compound & symmetry & system & functional & remark & result \\
\hline
Be$_{2}$Ge$_{2}$As$_{3}$P & C2, no. 5 & oxygen substitutional on arsenic, 4c lattice site at (0.25, 0.24, 0.22) in reduced coordinates & r2SCAN with HSE06 band edges & - & number of singly occupied orbitals in the 0 charge state 1; number of singly occupied orbitals in the -1 charge state 0.00; number of singly occupied orbitals in the -2 charge state 1 \\
Sc$_{2}$SeS$_{2}$ & Immm, no. 71 & nitrogen substitutional on selenium & r2SCAN with HSE06 band edges & further charges may be stable & number of singly occupied orbitals in the 0 charge state 1; number of singly occupied orbitals in the -1 charge state 0.00 \\